Calculated properties

Ni₂AgSi (nickel silver silicide) (#123)
functional: PBEsol
heat of formation: -0.3 eV/atom

La8GeSe4S3 (R-3m), Br substituting for Se (site 2 of 2), 25% Br
functional: HSE06
density of states within about 0.4 eV of the Fermi energy: 0.328 states/eV per atom

Y-Rh-In compound Y₂Rh₂In (#71), (010) surface, 11.6 Å film
functional: r2SCAN+D3(BJ)
E_surf: 1.7 J m-2

Ag2CuSnTe4 (I-42m), (100) surface, 12.2 Å film
functional: LDA
work function Φ: 4.9 eV